Computed values

[SevenNet-l3i5 (machine-learned potential)] SrLiAuGeS2Se2 (space group P1): Debye temperature from elastic constants = 168.9 K
[DFT-PBEsol] W2RuNi (space group No. 139): Debye temperature from elastic constants = 410.8 K
[DFT-PBEsol] InBiS2 (space group No. 160): Debye temperature from elastic constants = 176.0 K
[DFT-PBEsol] Sr2HfTe4 (space group No. 55): Debye temperature from elastic constants = 179.5 K
[HSE03] CoAlSi (space group No. 11): Debye temperature from elastic constants = 597.3 K
[DFT-PBEsol] Ir2PtNi (space group I-4m2): Debye temperature from elastic constants = 392.5 K
[DFT-PBEsol] NbV2Si6 (space group No. 21): Debye temperature from elastic constants = 754.4 K
[DFT-HSE06] KLaSnF6 (space group No. 143): Debye temperature from elastic constants = 269.5 K
[DFT-PBEsol] MgPb2S3 (space group No. 71): Debye temperature from elastic constants = 255.1 K
[DFT-HSE06] EuInAlGe2 (space group No. 156): Debye temperature from elastic constants = 265.8 K
[DFT-PBEsol] NbB2 (space group R-3m): Debye temperature from elastic constants = 731.1 K; vs lab value: NbB2 (P6/mmm): Debye temperature = 606 K (calorimetric, low temperature, acoustic modes only convention, low-temperature heat capacity)
[DFT-r2SCAN] Sc2SbTe (space group P4/mmm): Debye temperature from elastic constants = 307.2 K
[EAM (force field)] PtPdCoNi3 (space group R3m): Debye temperature from elastic constants = 357.6 K
[DFT-PBEsol] Ba2TaNO3 (space group No. 63): Debye temperature from elastic constants = 367.2 K
[DFT-PBEsol] Ba2LaZrO6 (space group No. 12): Debye temperature from elastic constants = 348.1 K
[DFT-PBEsol] Rh5Co (space group No. 123): Debye temperature from elastic constants = 511.2 K
[PET-OMAD-S (machine-learned potential)] Sr4PN3 (space group No. 8): Debye temperature from elastic constants = 286.7 K
[DFT-PBEsol] BaYTe2 (space group No. 123): Debye temperature from elastic constants = 206.0 K
[DFT-PBEsol] chalcopyrite ZnSiN2: Debye temperature from elastic constants = 753.3 K
[DFT-PBEsol] Li2HgGeS2Te2 (space group No. 5): Debye temperature from elastic constants = 190.3 K
[DFT-r2SCAN] Sr2AlVO6 (space group No. 225): Debye temperature from elastic constants = 720.1 K
[PBE0-1/3] Ga2AlAsS3 (space group Cm): Debye temperature from elastic constants = 331.3 K
[DFT-PBEsol] CsCdP (space group No. 129): Debye temperature from elastic constants = 187.9 K
[DFT-PBEsol] CuAl3As2Te2 (space group No. 115): Debye temperature from elastic constants = 296.1 K